First-principles data

At the r2SCAN+rVV10 level, Rb3KTh2Se6 (C2/m) shows a size of the Th NMR quadrupolar coupling C_Q of 1090 MHz and a position of the highest-frequency peak in the thorium NQR spectrum of 309 MHz.
According to r2SCAN, hexagonal lanthanum oxysulfide has a size of the O NMR quadrupolar coupling C_Q of 0.648 MHz, a position of the highest-frequency peak in the oxygen NQR spectrum of 0.194 MHz, a principal component of the electric field gradient at the sulfur site of 1.16 ×10²¹ V/m², a (V_xx − V_yy)/V_zz at the S site of 0.00, a size of the S NMR quadrupolar coupling C_Q of 1.95 MHz and a position of the highest-frequency peak in the sulfur NQR spectrum of 0.975 MHz.
According to r2SCAN+U, Cr(Se2O5)(HSeO3) (Pnma) has a size of the H NMR quadrupolar coupling C_Q of 0.277 MHz and a position of the highest-frequency peak in the hydrogen NQR spectrum of 0.215 MHz.
At the r2SCAN level, Mg2Pt5Cu (#139) shows a size of the Cu NMR quadrupolar coupling C_Q of 11.0 MHz and a position of the highest-frequency peak in the copper NQR spectrum of 5.51 MHz.
At the r2SCAN level, BaH4I2O10·2H2O (#15) shows a size of the I NMR quadrupolar coupling C_Q of 212 MHz and a position of the highest-frequency peak in the iodine NQR spectrum of 59.7 MHz.
According to r2SCAN, SrLaRh2Ga4 (Amm2) has a size of the La NMR quadrupolar coupling C_Q of 46.8 MHz and a position of the highest-frequency peak in the lanthanum NQR spectrum of 9.80 MHz.
At the r2SCAN+U+rVV10 level, NiFe2I6Br2 (P-3) shows a size of the Br NMR quadrupolar coupling C_Q of 158 MHz and a position of the highest-frequency peak in the bromine NQR spectrum of 78.9 MHz.
At the r2SCAN+U level, NaBa3NpO6 (#167) shows a size of the Ba NMR quadrupolar coupling C_Q of 45.2 MHz, a position of the highest-frequency peak in the barium NQR spectrum of 23.1 MHz, a principal component of the electric field gradient at the oxygen site of 0.74 ×10²¹ V/m², a (V_xx − V_yy)/V_zz at the O site of 0.54, a size of the O NMR quadrupolar coupling C_Q of 0.457 MHz and a position of the highest-frequency peak in the oxygen NQR spectrum of 0.130 MHz.
According to r2SCAN, SrMgZrPt2 (I-4m2) has a size of the Mg NMR quadrupolar coupling C_Q of 4.64 MHz, a position of the highest-frequency peak in the magnesium NQR spectrum of 1.39 MHz, a principal component of the electric field gradient at the zirconium site of 4.74 ×10²¹ V/m², a (V_xx − V_yy)/V_zz at the Zr site of 0.00, a size of the Zr NMR quadrupolar coupling C_Q of 20.2 MHz and a position of the highest-frequency peak in the zirconium NQR spectrum of 6.06 MHz.
At the r2SCAN level, CaZnH4 (#63) shows a size of the Zn NMR quadrupolar coupling C_Q of 10.0 MHz and a position of the highest-frequency peak in the zinc NQR spectrum of 2.69 MHz.
At the r2SCAN level, Mg2MnRhAs2 (Ibam) shows a size of the As NMR quadrupolar coupling C_Q of 70.9 MHz and a position of the highest-frequency peak in the arsenic NQR spectrum of 35.5 MHz.
According to r2SCAN+rVV10, Zr2BCl2 (#166) has a size of the B NMR quadrupolar coupling C_Q of 0.040 MHz, a position of the highest-frequency peak in the boron NQR spectrum of 0.020 MHz, a principal component of the electric field gradient at the chlorine site of 0.70 ×10²¹ V/m², a (V_xx − V_yy)/V_zz at the Cl site of 0.00, a size of the Cl NMR quadrupolar coupling C_Q of 1.38 MHz and a position of the highest-frequency peak in the chlorine NQR spectrum of 0.688 MHz.
At the r2SCAN level, Hf3Ni4Sb2As2 (#121) shows a size of the Sb NMR quadrupolar coupling C_Q of 129 MHz, a position of the highest-frequency peak in the antimony NQR spectrum of 36.7 MHz, a principal component of the electric field gradient at the arsenic site of -2.99 ×10²¹ V/m², a (V_xx − V_yy)/V_zz at the As site of 0.53, a size of the As NMR quadrupolar coupling C_Q of 22.5 MHz and a position of the highest-frequency peak in the arsenic NQR spectrum of 11.7 MHz.
According to r2SCAN+rVV10, NbMoS4 (#35) has a size of the Mo NMR quadrupolar coupling C_Q of 3.59 MHz and a position of the highest-frequency peak in the molybdenum NQR spectrum of 1.08 MHz.
According to r2SCAN, Ti2MnPt2CuGa2 (#115) has a size of the Mn NMR quadrupolar coupling C_Q of 2.28 MHz, a position of the highest-frequency peak in the manganese NQR spectrum of 0.685 MHz, a principal component of the electric field gradient at the copper site of 0.02 ×10²¹ V/m², a principal component of the electric field gradient at the gallium site of -1.75 ×10²¹ V/m², a (V_xx − V_yy)/V_zz at the Ga site of 0.47 and a size of the Ga NMR quadrupolar coupling C_Q of 7.25 MHz.
According to r2SCAN+rVV10, Rb2Sc2ZrS6 (#12) has a size of the Sc NMR quadrupolar coupling C_Q of 0.644 MHz, a position of the highest-frequency peak in the scandium NQR spectrum of 0.133 MHz, a principal component of the electric field gradient at the zirconium site of 0.73 ×10²¹ V/m², a (V_xx − V_yy)/V_zz at the Zr site of 0.51, a size of the Zr NMR quadrupolar coupling C_Q of 3.10 MHz and a position of the highest-frequency peak in the zirconium NQR spectrum of 0.889 MHz.